Calculated properties

Formula  Space group  Case  Theory  Theoretical widest gap near the Fermi level [eV]  Theoretical gap between filled and empty levels [eV]  measured
Ge4 N8 Si1 Sn1  Pm, no. 6  -  r2SCAN  2.378  2.378  -
P1 Si1  -  two-dimensional (2D) nanosheet  PBE0@PBE  3.339  3.339  -
Hf3 S5 Se1  -  two-dimensional (2D) nanosheet  HSE06  2.042  2.042  -
Ge1 N4 Si2  Pm, no. 6  -  HSE06  5.085  5.085  -
alpha-LiH2N  -  neutral missing lithium atom (VLi) (4-fold site), 32-atom host supercell  PBEsol  3.062  0.000  -
Al1 Ga5 P6  Cm, no. 8  -  MS2  1.907  1.907  -
PbFCl-type BaFCl  -  iodine substitutional on chlorine (ICl), 1 in every 8 substituted  PBEsol  4.742  4.742  -
O5 Ta2  Pmmn, no. 59  fluorine substitutional on oxygen (FO) (site 2 of 3), 10% F substitution  HSEsol  2.389  0.000  undoped O5 Ta2 (phase not stated): band gap = 4.2 eV (300 K)